| crystal | symmetry | case | method | result |
|---|---|---|---|---|
| Ta2NbRu3 | P4/mmm | - | DFT (PBEsol) | resistivity times mean free path, ρλ (along c) 11.26 10⁻¹⁶ Ω m² |
| ZrHfGe2O8 | I-4 | biaxially strained by +1.5% in the (001) plane | DFT (PBE) | mean electron mass 0.87 m_e |